When H2O adsorbed on a full inhibitor layer of isopropanol (bound by iPrOH → C3H7O* + ½ H2; 4.0 per nm²) on bare W(110) (1.48 nm² cell) is calculated with r2SCAN+rVV10 (remark: includes a rearrangement of the surface), the shortest distance from the molecule's O to the surface's W is 2.29 Å, the shortest distance from the molecule's H to the surface's O is 1.86 Å and the net Bader charge of the adsorbed molecule is -0.02 e.